Simulation summary

1. rhombohedral Sc4RuPd2Zn (R-3m): PET-OMat-S (machine-learned potential) V/N 17.9 Å3/atom
2. tetragonal Ti4WN5 (I4/mmm): DFT-PBEsol ΔE_f -1.58 eV per atom
3. orthorhombic ordered Cd0.5Hg0.5S0.25Se0.5Te0.25 (Amm2): optB86b-vdW theoretical E_g 0.00 eV
4. cubic Sr6In2O (Fm-3m), +1% uniaxial strain along [111], other dimensions held: DFT (LDA) density of states within about 0.2 eV of the Fermi energy 1.236 states/eV per atom
5. orthorhombic PbSnSe2 (Amm2), +1% uniaxial strain along [010]: DFT (LDA) theoretical E_g (direct) 0.439 eV
6. LaZnAl2Ge (I4mm): PET-OMAD-S (machine-learned potential) stiffness matrix element C44 22.14 GPa, Poisson's ratio ν_H in the Hill approximation 0.346, longitudinal sound velocity v_l (polycrystalline) 4.299 km s⁻¹, shear sound speed (polycrystalline) 2.085 km s⁻¹, elastic Debye temperature θ_D 259.8 K
7. dimorphite (As4S3) (Pnma), at 2 GPa: N12 orientationally averaged effective hole mass (harmonic average) 0.939 m₀
8. rhombohedral CdInBiTe (R3m): DFT-PBEsol (remark: without LO-TO splitting) highest phonon wavenumber at q = 0 (without LO–TO splitting) 150 cm⁻¹
9. Ta2SiGe (Pmc21): PET-OMat-S (machine-learned potential) frequency of the lowest Γ-point optical mode (negative values denote imaginary frequencies) 75.05 cm⁻¹
10. C10H12O8 (P-1): rVV10 (remark: doubtful) orientationally averaged effective hole mass (harmonic average) 5.277 m₀
11. monoclinic SbP (C2/m): DFT-HSE06 theoretical E_g 0.00 eV
12. monoclinic TiPt2SSe5 (Cm): rev-vdW-DF2 V/N 21.1 Å3/atom